r2SCAN+rVV10 predicts that GeSc2Te4 (R3m) has a lattice constant a of 4.089 Å, a lattice constant c of 42.66 Å, a density of 5.428 g/cm³, a mean distance to the nearest neighbour of 2.847 Å and a shortest distance from Sc to another atom of 2.830 Å. DFT (PBEsol) predicts that Ag2SiSe3 (Cc) has an electron effective mass of 0.21 m_e. r2SCAN+D3(BJ) gives Ti2SiAsTe2 (P-4m2) a bulk modulus of 55 GPa. MGGAC predicts that Pd2CdIn5 (Amm2) (at 3 GPa) has a density of states within about 0.2 eV of the Fermi level of 0.283 states/eV per atom.